formula  symmetry  system  functional  elastic Debye temperature θ_D [K]
cubic SrMnIn₃  Pm3̄m  -  DFT (r2SCAN)  219.2
tetragonal MgBeZn₂Se₄  I4̄2m  -  DFT (PBEsol)  294.0
MgPbSSe  R3m  -  DFT (PBEsol)  267.7
Ru5Al6  Immm  -  DFT (PBEsol)  493.6
monoclinic V₁₀Ru  C2/m  -  DFT (PBEsol)  383.1
monoclinic Cu₂Ag  C2/m  -  PET-OMat-S (machine-learned potential)  266.8
Sr5Se4Te  I4/m  -  SOGGA  252.7
monoclinic NbAl₆  C2/m  -  hybrid DFT (HSE06)  503.2
tetragonal Sc₂OsCu  P4/mmm  -  hybrid DFT (HSE06)  333.9
KLuS2  R-3m  -  DFT (r2SCAN)  302.5
monoclinic K₂Li₂HfS₄  C2/m  constrained to the K₂Li₂HfSe₄ lattice  HISS  246.2
monoclinic Zn₂HfZrN₄  P2/m  -  DFT (PBEsol)  367.7